Simulation summary

crystal & space group & functional & bulk modulus [GPa] \\
\hline
Sc$_2$Ga$_3$HO$_6$F & P2/m & r2SCAN & 44 \\